| crystal | case | functional | remark | ¹¹⁵In C_Q magnitude (mean of the 5 sites with 5 O neighbors) [MHz] |
|---|---|---|---|---|
| InGaZnO₄ in the amorphous state | metal with a share of the trapped electrons at an O vacancy holding one H (charge -1; with two electrons trapped on metals) | LAK on r2SCAN geometries | such values missed their lab check, which had only other elements; a learned potential made the glass; some sites may ionize in a larger cell; some sites aren't minima in HSE06; some sites include a lasting rearrangement of the glass; most sites are probably less stable than at charge +1 | 249 |